DFT results

tetragonal Rb₂PdBr₄ in I4/mmm, no. 139 was studied in rev-vdW-DF2, where its theoretical band gap equals 1.2 eV.

Within SevenNet-l3i5 (machine-learned potential), RbAuSeS in Pmc21 is found to have a transverse speed of sound in a polycrystal of 1.094 km/s and an elastic Debye temperature of 119.1 K.

Within r2SCAN+D3(BJ), monoclinic BiInSb₂Se₆ in Cm, no. 8 is found to have a mean distance from the Se site to its first shell of neighbours of 2.889 Å.

Within r²SCAN, rhombohedral MgHg₂ZnSe₄ in R3m, no. 160 (uniaxial strain ∥ [0001]: +2.4%) (remark: without LO-TO splitting) is found to have a highest zone-center phonon of 292 cm-1.

tetragonal RhPdZnAl in P4mm, no. 99 (uniaxially strained by +3% along [110], zero transverse strain) was studied in SOGGA, where its theoretical band gap equals 0.0 eV.

rhombohedral BeZn₄S₃Te₂ in R3m, no. 160 was studied in r2SCAN+D3(BJ), where its theoretical smallest direct gap equals 0.981 eV.

tetragonal Ca₂Sn₂SbP in P4mm, no. 99 was studied in PET-MAD-S 1.6 (machine-learned potential) (remark: without LO-TO splitting), where its highest zone-center phonon equals 334 cm-1.

TiNbGe in Pmm2 was studied in r²SCAN, where its resistivity at 300 K equals 31 μΩ cm.

cubic YAlF₆ in Fm-3m, no. 225 (+1.5% biaxial strain parallel to (001)) was studied in r²SCAN, where its volume equals 16 Å³/atom.

cubic TiMnNiAl in F-43m, no. 216 was studied in PET-OMat-S (machine-learned potential), where its lowest optical phonon at the zone centre (negative if imaginary) equals 243.4 cm⁻¹.

tetragonal ordered Ta₀.₅Nb₁.₅Se in P4mm, no. 99 was studied in SCAN+rVV10, where its volume equals 19 Å³/atom.

Within PBEsol, monoclinic ordered GeTe₀.₅Se₀.₅ in Pm, no. 6 is found to have a shear modulus (Hill average) of 29.40 GPa, a Young's modulus (Hill average) of 71.89 GPa, a highest zone-centre vibration of the computed cell of 154.9 cm⁻¹, an energy of mixing from GeTe and GeSe in the R3m structure of 24.59 meV/atom, a Poisson's ratio (Hill average) of 0.223 and a longitudinal speed of sound in a polycrystal of 3.714 km/s.